Simulation summary

rev-vdW-DF2//r2SCAN+rVV10 gives the reaction SnH4(g) → SnH3* + H* (dissociative adsorption; SnH3 goes to the Ge atom and H to the Sn atom) at neighbouring atoms of two dimers in one row (bare Ge and bare Sn) on unpassivated, adsorbate-free Ge(001) surface, 2×1 (lateral cell area of 2.56 nm²) (remark: not checked against measurements) an E_ads before reaction (negative = bound) of -0.40 eV, an energy change on going from the separated reactants to the product of 0.07 eV and an E(product, best site found) − E(separated reactants) of -1.17 eV.

r2SCAN+rVV10 on r2SCAN geometries gives the recoil ejection of Zn from the surface of hydroxylated wurtzite ZnO(0001), with 5.6 bridging OH per nm² (momentum imparted along the outward normal to Zn lying 2.37 Å below the uppermost atom and held to the surface by 4 Zn-O bonds, 1.08 nm² surface cell at 0 K) (remark: not checked against measurements) an energy required to fully detach neutral Zn without re-optimisation of any atomic positions of 7.97 eV.

scalar-relativistic r2SCAN predicts that the hafnium–mercury neutral-atom pair in isolation (positive sign corresponds to δ+ on Hg, lowest electronic state obtained) has an electric dipole moment at an internuclear distance of 2.8 Å of -0.23 D.

r2SCAN+rVV10 gives wurtzite AlN with 8.33% Ca and 8.33% Hf on the cation sublattice ((0001) thin film, -3% epitaxial strain, one Al40Ca4Hf4N48 SQS supercell, lowest unconstrained path found for ferroelectric switching of 48 f.u.) (remark: not checked against measurements) a ΔEsw (switching barrier) of 89.9 meV per formula unit.

rev-vdW-DF2 gives the band of the symmetric Si-C stretch of CH3 bonded to Si (one mode per cell) at the reacting site after the step O-H* + SiMe3(NMe2) → O-SiMe3* + HNMe2 on (101)-oriented alpha-cristobalite SiO2 with 4.9 Q3 Si-OH surface sites per nm² (A_cell = 1.6 nm²) (remark: not checked against measurements; the product may have lower forms; less sure, as it couples to atoms that were held) an IR intensity per cell with the field normal to the surface of 4.0 km/mol.

PBEsol + Landauer transport predicts that Ni at the Σ9 (114)[1-10] symmetric tilt grain boundary in fcc Rh (substituting for Rh, 3.26 solute atoms per nm²) (remark: the same calculation in r2SCAN missed its lab check on pure metals' clean boundaries; what a magnetic solute adds depends strongly on the functional; the functionals differ on the solute's moment; may not be converged; its magnetic state is unsure) has an excess specific resistance relative to the clean boundary of 0.003 fΩ m², a specific resistance of 0.422 fΩ m², a mean electron reflection probability of 49.8 % and a G/A (Landauer) of 1.182 ×10¹⁵ S/m².

binary-encounter-Bethe (BEB) theory on G0W0 levels//ωB97X-D3(BJ) gives gaseous Si(SiH3)2 (name: bis(silyl)silicon) (remark: this method missed its lab check) a maximum total electron ionization cross section σ_max of 14.0 Å².

r2SCAN meta-GGA predicts that N bound to the C vacancy in Mo2C (Pbcn, No. 60) (N coordination: 6 Mo, incl. E_f(V_C) vs. elemental C, N source: NH3, H2 released) (remark: not checked against measurements) has a solution energy without ZPE correction of 0.59 eV and a zero-point-corrected energy of solution ΔE_sol of 0.16 eV.

r2SCAN meta-GGA gives Ru (Fm-3m, No. 225) (under equibiaxial tensile strain in the (100) plane, relaxed along the normal) (remark: run without spin, though a magnetic state lies lower at the highest stress) a frequency of the softest non-translational phonon mode in a small supercell under 4% biaxial strain (negative values denote imaginary modes) of 1.79 THz.

HSE06 ΔSCF on r2SCAN+rVV10 geometries gives an In atom (in C2H6InO3; bonded to 2 C, and to 2 O of the surface) of the adsorbed product of the step O-InMe2* + O3 → O-InMe(CH2-OOOH)* (earlier: InMe3 binds at O-H and loses Me as CH4) on OH-terminated bixbyite In2O3(111) with a bridging OH density of 3.4 nm⁻² (adsorbed at a surface density of 0.56 × 10¹⁴ per cm²) (remark: its lab check passed, but had no case like this; its calibration, in a metal, may not carry over; the product may have lower forms) an In 3d5/2 core-level binding energy (CLBE, from the surface's pre-adsorption vacuum level, aligned to one measured peak) of 449.26 eV.

PBEsol ΔSCF on r2SCAN+rVV10 geometries gives a Cl atom (bonded to Sn, and to Hf of the surface; Cl-Sn 2.37 Å, Cl-surface Hf 2.92 Å) of intact adsorbed SnCl4 on hydroxyl-covered monoclinic HfO2(-111) with OH densities of 2.3 nm⁻² (terminal) and 2.3 nm⁻² (bridging) (adsorbed at a surface density of 0.76 × 10¹⁴ per cm²) (remark: its lab check passed, but had no case like this; a bond of the surface opens) a Cl 2p3/2 core-level binding energy (CLBE, from the surface's pre-adsorption vacuum level, aligned to one measured peak) of 204.62 eV.

B2GP-PLYP-D3(BJ)//ωB97X-D3(BJ) predicts that the gas-phase dissociation Zr(vinyl)(NMe2)3 → Zr(NMe2)3 + C2H3 (remark: not checked against measurements) has a bond dissociation energy at 0 K of 3.64 eV.

r2SCAN-D4//ωB97X-D3(BJ) predicts that the pre-reaction complex of the gas-phase protolysis NbF5 + CH3SH → Nb(CH3S)F4 + HF (singlet state) (remark: not checked against measurements) has a ΔH(298 K) relative to separated reactants of -69.5 kJ/mol.

HSE06 hybrid DFT predicts that a Be-on-Al substitution next to a Be-on-Al substitution in wurtzite AlN (most stable configuration of each charge state) (remark: not checked against measurements) has a relaxation volume at charge -1, Fermi level at the top of the valence band of -6.0 Å3, a relaxation volume in charge state -1 with the Fermi level at the conduction band minimum of -13.0 Å3, a slope of defect formation energy vs. (001) biaxial tensile strain, charge state -1, Fermi level at VBM of 61 meV/%, a dE_f/dε for uniaxial stress ∥ [100] (ε > 0 in tension, q = -1, EF = E_VBM, min. over orientations) of 21 meV/% and a max. dE_f/dε over orientations (uniaxial stress ∥ [100], tensile ε > 0, q = -1, EF = E_VBM) of 23 meV/%.

r2SCAN with HSE06 band edges predicts that a Mo-on-Dy substitution in Dy2O3 (Ia-3, No. 206) (Wyckoff site 8a, coordination number 6 with O ligands, mean distance 2.28 Å, optimal growth conditions for this dopant, elemental-referenced chemical potentials -0.26 eV (Mo) and -4.51 eV (Dy)) (remark: the guest's 4f shell is frozen; not checked against measurements) has a formation energy in the +1 charge state with the Fermi level at the valence band maximum of -1.92 eV, a formation energy in the 0 charge state with the Fermi level at the valence band maximum of 1.37 eV and a defect formation energy at mid-gap of 0.76 eV.

HISS predicts that an Ir-on-Si substitution in zinc-blende Si0.5Ge0.5 (F-43m, No. 216) (atomically ordered alloy, net magnetization 0 μB/cell (q = +1), 1 μB/cell (q = 0)) (remark: from an extrapolated curve; such barriers missed their lab check, and real ones can be far lower) has a classical electron-capture energy barrier from the crossing of the configuration-coordinate curves, initial charge +1 of 0.67 eV and a classical hole trapping barrier from configuration-coordinate potential energy curves, defect charge 0 before capture of 0.63 eV.

HSE06 hybrid DFT gives a vacancy on the O sublattice next to a C-on-O substitution in zircon (ZrSiO4) (ground-state configuration along the migration path) (remark: not checked against measurements) a relaxation volume at charge -2, Fermi level at the top of the valence band of 5.8 Å3 and a relaxation volume in charge state -2 with the Fermi level at the conduction band minimum of -3.0 Å3.

optB88-vdW//rev-vdW-DF2 gives CCF2(ads) → CCF(ads) + F(ads) on the Ir(100) surface (remark: the same calculation in rev-vdW-DF2 missed its lab check) a reaction barrier measured from the adsorbed reactant of 0.61 eV.

rev-vdW-DF2 predicts that the loss of one O atom from adsorbed N2O to the Mo(110) surface, leaving N2* and O*, at a CH2CHCHCH2 precoverage of 1.8 per nm² (lateral cell area: 1.12 nm²) (remark: this method missed its lab check on clean surfaces' barriers; the layer has a lower arrangement that the search missed; the layer rearranges into a higher form than its reference, and a lower one may exist; no saddle, as the path falls straight to the products; the top lies below the separated reactants or products) has a maximum energy along the proposed path relative to the separately adsorbed products of 3.28 eV and a highest energy on the proposed pathway, relative to the vapour-phase reactant of -2.94 eV.

LDA on r2SCAN+rVV10 geometries gives a Pca2_1 ZrO2 (010) slab in vacuum (6 cation layers) (c-axis polarization, clean 2×1 cell, 2 substitutional Al on Zr and 1 O vacancy per 54 Å² cell, dopants at mid-thickness) (remark: not checked against measurements; the doped film is only metastable; includes a rearrangement of a face) an Al incorporation energy with corundum as the source and monoclinic ZrO2 as the sink of 0.864 eV per Al and a magnitude of the dopant-induced change in the vacuum potential step across the slab of 0.05 eV.

DD-r2SCAN predicts that a Zr-on-Al substitution in alpha-Al2O3 (R-3c, No. 167) (total spin moment of 0 μB in the +1 charge state and 1 μB in the 0 charge state) has a donor level (+/0) above Ev of 7.12 eV and a donor level (+/0) below Ec of 3.03 eV.

r2SCAN with HSE06 band edges predicts that an Ag-on-Zr substitution in ordered Hf0.5Zr0.5O2 (P21, No. 4) (alloy with ordered site occupancies) has a max. stable charge state q of 1 e and a lowest stable charge state of -3 e.

HSE06 hybrid DFT predicts that a Si-on-Al substitution in ordered In0.5Al0.5P (P-4m2, No. 115) (remark: a further charge may be stable; this method missed its lab check) has a max. stable charge state q of 1 e and a lowest stable charge state of 0.00 e.

r2SCAN + one-dimensional multiphonon theory with HSE06 coupling predicts that Ni on Mg's site in MgO (Fm-3m) (net spin 1 μB at charge +1 and 2 μB at charge 0) (remark: from an extrapolated curve; other routes probably dominate; such values missed their lab check badly, and real capture can be far faster) has a hole capture cross section by direct multiphonon emission at 300 K for the defect in charge state 0 of 2.1e-19 cm².